1. BN (boron nitride) in No. 187, 2D sheet, 3-layer-thick film: r2SCAN+rVV10 CBM depth below vacuum 1.02 eV; vs measured: BN (cubic, F-43m): electron affinity -0.3 eV
2. ZnTe (zinc telluride), (110)-oriented surface, 15.0 Å thick film: PW91 CBM depth below vacuum 3.49 eV; vs measured: ZnTe (F-43m): electron affinity 3.5 eV (approximate value)